Calculated properties

[r2SCAN meta-GGA] hexagonal SrRu6P4 (space group P-6m2): formation energy = -0.6 eV per atom
[r2SCAN meta-GGA] hexagonal Ca2RhSi3 (space group P6/mmm), (20-21)-oriented surface: surface energy = 1.0 J/m²